Crystal & System & Method & Remark & sum of the lowest formation energy and the long-range migration barrier, charge +1 [eV] \\
\hline
H interstitial in amorphous In-Ga-Zn-O (In:Ga:Zn = 1:3:6) & average over samples, Fermi energy at the conduction band bottom, with respect to ½H2 & HSE06 & a learned potential made the glass; the activation energy is too high, to judge by measurements & 0.48 \\
H interstitial in amorphous In-Ga-Zn-O (In:Ga:Zn = 1:3:2) & 168-atom model no. 8, EF = E_CBM, chemical potential from ½H2 & HSE06 & a learned potential made the glass; the activation energy is too high, to judge by measurements & 0.54 \\